Within DD-PBE0 on HSE06 geometries, Ir on Si's site in 3C-SiC (F-43m) (3C polytype, charge 0, spin 1/2, about Cs symmetry, nucleus: Si with 4 C at 1.88 to 1.91 Å, 3.1 Å from the atom with the most spin) (remark: probably depends on the cell's size) is found to have a N↑ − N↓ in the atom's Voronoi cell of 0.009 electrons.
Within DD-PBE0 on HSE06 geometries, a nearest-neighbor W_Hf–La_Hf pair in monoclinic HfO₂ (charge -1, spin 1, about C1 symmetry, nucleus: La with 7 O at 2.24 to 2.45 Å, part of the defect, 3.36 Å from the atom with the most spin) is found to have a N↑ − N↓ in the atom's Voronoi cell of 0.003 electrons.
A nearest-neighbor Si_Zr–Nb_Zr pair in monoclinic ZrO₂ (charge -1, spin 1, about C1 symmetry, nucleus: Nb with 7 O at 2.15 to 2.30 Å, part of the defect and with the most spin) was studied in DD-PBE0 on HSE06 geometries, where its N↑ − N↓ in the atom's Voronoi cell equals 1.479 electrons.
Within r²SCAN on HSE06 geometries, a nearest-neighbor V_Si–Bi_Si pair in Si-I (charge -1, spin 1, about C3v symmetry, nucleus: Bi with 3 Si at 2.71 Å, part of the defect, 3.27 Å from the atom with the most spin) is found to have a N↑ − N↓ in the atom's Voronoi cell of 0.000 electrons.